Simulation summary

r²SCAN+rVV10 run on LaThN2Br [P2/m] finished: vdW-corrected r2SCAN phonon thermal conductivity κ_ph in the direction of poorest heat conduction at room temperature = 2.64 W m-1 K-1, relative coherence contribution to the lattice thermal conductivity at room temperature (BTE, r2SCAN) = 1 %, mean relative phonon linewidth at room temperature (dispersion-corrected r2SCAN) = 1.0 %, maximum-to-minimum directional phonon thermal conductivity ratio at room temperature from vdW-corrected r²SCAN = 4.0, r2SCAN BTE mean free path Λ_50 at 50% thermal conductivity accumulation at room temperature = 43.8 nm, mean κ_lat at room temperature with no phonon–isotope scattering (r2SCAN phonon BTE) = 6.97 W m-1 K-1